First-principles data

At the PBEsol on HSE06 geometries level, a Ta$_\text{i}$ center in 4H-silicon carbide (4H polytype, charge +2, spin 1/2, about Cs symmetry, nucleus: Si with 4 C at 1.84 to 2.01 Å and 1 Ta at 2.51 Å, 2.51 Å from the atom with the most spin, mean of 2 alike) shows a ∫(ρ↑ − ρ↓) dV over the atom's Voronoi cell of 0.038 electrons. According to DD-PBE0 on HSE06 geometries, the F$_\text{O}$-V$_\text{O}$ associate in hexagonal lanthana (charge -3, spin 1, on the O site with 6 La at a mean 2.73 Å and the O site with 4 La at a mean 2.39 Å, about C1 symmetry, nucleus: La with 5 O at 2.35 to 3.01 Å and 1 F at 2.91 Å, with the most spin) (remark: the ground state is unsure) has a ∫(ρ↑ − ρ↓) dV over the atom's Voronoi cell of 0.357 electrons. At the HSE06 level, the V$_\text{Ge}$-F$_\text{i}$ associate in diamond-cubic germanium (at the measured lattice, charge 0, spin 1/2, about Cs symmetry, nucleus: Ge with 3 Ge at 2.46 to 2.57 Å and 1 F at 2.82 Å, 3.75 Å from the atom with the most spin, mean of 2 alike) (remark: sensitive to the k-mesh) shows a ∫(ρ↑ − ρ↓) dV over the atom's Voronoi cell of 0.015 electrons, a PAW-sphere s spin population of the atom of 0.005 electrons and a d contribution to the site's PAW-sphere spin magnetisation of 0.001 electrons. According to r2SCAN on HSE06 geometries, F on O's site next to Si on Hf's site in HfZrO4 (Pc) (polar orthorhombic phase, Hf and Zr in alternate (001) planes, charge 0, spin 1/2, on the O site with 2 Hf and 1 Zr at a mean 2.11 Å, about C1 symmetry, nucleus: Hf with 7 O at 2.03 to 2.26 Å, 3.39 Å from the atom with the most spin) (remark: this charge is never the stable one) has a ∫(ρ↑ − ρ↓) dV over the atom's Voronoi cell of 0.010 electrons. At the DD-PBE0 on HSE06 geometries level, the Zr$_\text{Si}$-K$_\text{i}$ associate in α-quartz silicon dioxide (charge 0, spin 1/2, about C1 symmetry, nucleus: Si with 4 O at 1.58 to 1.63 Å, 3.23 Å from the atom with the most spin) (remark: this charge is never the stable one) shows a ∫(ρ↑ − ρ↓) dV over the atom's Voronoi cell of 0.003 electrons. At the HSE06 level, Ti on Hf's site next to interstitial O in monoclinic HfO2 (P21/c) (charge -1, spin 1/2, about C1 symmetry, nucleus: Hf with 8 O at 2.06 to 2.31 Å, 2.18 Å from the atom with the most spin) (remark: this charge is never the stable one) shows a ∫(ρ↑ − ρ↓) dV over the atom's Voronoi cell of -0.013 electrons, a PAW-sphere s spin population of the atom of -0.001 electrons, a p-orbital spin population in the atom's PAW sphere of -0.001 electrons and a d contribution to the site's PAW-sphere spin magnetisation of -0.012 electrons. At the PBEsol on HSE06 geometries level, the Hf$_\text{Y}$-N$_\text{O}$ associate in cubic yttria (charge +1, spin 1/2, on the Y site with 6 O at a mean 2.28 Å, about C1 symmetry, nucleus: Y with 5 O at 2.21 to 2.31 Å and 1 N at 2.50 Å, 2.5 Å from the atom with the most spin) shows a ∫(ρ↑ − ρ↓) dV over the atom's Voronoi cell of 0.028 electrons. At the HSE06 level, the Ge$_\text{Si}$-Cu$_\text{i}$ associate in silicon-I (charge 0, spin 1/2, about C2v symmetry, nucleus: Si with 4 Si at 2.35 to 2.36 Å, 4.8 Å from the atom with the most spin, mean of 2 alike) (remark: probably depends on the cell's size) shows a ∫(ρ↑ − ρ↓) dV over the atom's Voronoi cell of 0.023 electrons, a PAW-sphere s spin population of the atom of 0.006 electrons and a p-orbital spin population in the atom's PAW sphere of 0.006 electrons. According to DD-PBE0 on HSE06 geometries, the Cu$_\text{Zn}$-In$_\text{Zn}$ associate in wurtzite zinc(II) oxide (charge +1, spin 1/2, about C1 symmetry, nucleus: Zn with 4 O at 1.94 to 2.00 Å, 3.34 Å from the atom with the most spin) has a ∫(ρ↑ − ρ↓) dV over the atom's Voronoi cell of 0.000 electrons. At the HSE06 level, Ir on Al's site in α-Al2O3 (R-3c) (charge -1, spin 1/2, about C1 symmetry, nucleus: Ir with 6 O at 2.04 to 2.27 Å, part of the defect and with the most spin) shows a ∫(ρ↑ − ρ↓) dV over the atom's Voronoi cell of 0.727 electrons, a PAW-sphere s spin population of the atom of 0.091 electrons, a p-orbital spin population in the atom's PAW sphere of 0.004 electrons and a d contribution to the site's PAW-sphere spin magnetisation of 0.722 electrons. According to r2SCAN on HSE06 geometries, the Cl$_\text{O}$-Y$_\text{Zr}$ associate in monoclinic zirconium dioxide (P2$_{1}$/c) (charge -1, spin 1/2, on the O site with 3 Zr at a mean 2.09 Å, about C1 symmetry, nucleus: Zr with 7 O at 2.06 to 2.29 Å, 3.11 Å from the atom with the most spin) has a ∫(ρ↑ − ρ↓) dV over the atom's Voronoi cell of 0.178 electrons. According to r2SCAN on HSE06 geometries, a Ni$_\text{C}$ center in cubic diamond (carbon) (charge 0, spin 1, about C3v symmetry, nucleus: C with 3 C at 1.51 Å and 1 Ni at 1.77 Å, 1.77 Å from the atom with the most spin) has a ∫(ρ↑ − ρ↓) dV over the atom's Voronoi cell of -0.027 electrons. At the PBEsol on HSE06 geometries level, the Be$_\text{Al}$-Sc$_\text{Al}$ associate in wurtzite aluminum nitride (P6$_{3}$mc) (charge 0, spin 1/2, about C1 symmetry, nucleus: Sc with 4 N at 2.04 to 2.08 Å, part of the defect, 3.78 Å from the atom with the most spin) shows a ∫(ρ↑ − ρ↓) dV over the atom's Voronoi cell of 0.000 electrons. At the DD-PBE0 on HSE06 geometries level, the V$_\text{P}$-H$_\text{i}$ associate in ZB indium(III) phosphide (charge +1, spin 1/2, about Cs symmetry, nucleus: P with 4 In at 2.55 to 2.60 Å, 2.6 Å from the atom with the most spin) (remark: this charge is never the stable one) shows a ∫(ρ↑ − ρ↓) dV over the atom's Voronoi cell of 0.048 electrons. According to PBEsol on HSE06 geometries, the Nb$_\text{Sn}$-Zn$_\text{Sn}$ associate in tetragonal rutile stannic oxide (charge +1, spin 1, about C1 symmetry, nucleus: Sn with 6 O at 2.02 to 2.21 Å, 3.69 Å from the atom with the most spin) (remark: not a gapped ground state in this method) has a ∫(ρ↑ − ρ↓) dV over the atom's Voronoi cell of -0.006 electrons. At the PBEsol on HSE06 geometries level, the La$_\text{Hf}$-H$_\text{i}$ associate in tetragonal hafnium orthosilicate (I4$_{1}$/amd) (charge +2, spin 1, about C1 symmetry, nucleus: Si with 4 O at 1.60 to 1.65 Å, 1.65 Å from the atom with the most spin) (remark: the defect's images may have set the spin's place) shows a ∫(ρ↑ − ρ↓) dV over the atom's Voronoi cell of -0.005 electrons.